Calculated properties

According to transition-state theory with Eckart tunneling on ωB97M-V//ωB97X-D3(BJ), the homogeneous gas-phase protolytic reaction between Ti(OH)F$_{3}$ and H$_{2}$O producing Ti(OH)$_{2}$F$_{2}$ and HF (remark: this method missed its lab check on rates) has a log10 of the bimolecular rate constant in cm³/(molecule·s) at 100 °C (high-pressure limit) of -19.3, a log10 of the bimolecular rate constant in cm³/(molecule·s) at 200 °C (high-pressure limit) of -18.1, a log10 of the bimolecular rate constant in cm³/(molecule·s) at 300 °C (high-pressure limit) of -17.4 and a log10 of the bimolecular rate constant in cm³/(molecule·s) at 400 °C (high-pressure limit) of -16.8. At the transition-state theory with Eckart tunneling on PBE0-D3(BJ)//ωB97X-D3(BJ) level, the gas-phase protolysis Ru(acac)3 + HCl → Ru(acac)2Cl + Hacac (Hacac: acetylacetone (enol), acac: acetylacetonate) (remark: the same calculation in ωB97M-V missed its lab check on rates) shows a log10 of the bimolecular rate constant in cm³/(molecule·s) at 100 °C (high-pressure limit) of -24.8, a log10 of the bimolecular rate constant in cm³/(molecule·s) at 200 °C (high-pressure limit) of -22.5, a log10 of the bimolecular rate constant in cm³/(molecule·s) at 300 °C (high-pressure limit) of -21.0 and a log10 of the bimolecular rate constant in cm³/(molecule·s) at 400 °C (high-pressure limit) of -19.9.